Calculated properties

According to r2SCAN+rVV10, the band of the symmetric Ru-C stretch of CH bonded to two C and Ru (one mode per cell) at the reacting site before the step O-Ru(C5H5)* + H2O + H2O → O-Ru(OH)* + CpH + H2O (earlier: RuCp2 binds at O-H and loses Cp as CpH) on α-cristobalite SiO₂(101) slab bearing 4.9 single silanols (≡Si-OH) per square nanometer of surface (1.6 nm² cell) (remark: such values missed their lab check in r2SCAN+rVV10; less sure, as it couples to atoms that were held) has a ν̃_harm of 433 cm⁻¹ and a harmonic frequency with H replaced by D of 408 cm⁻¹.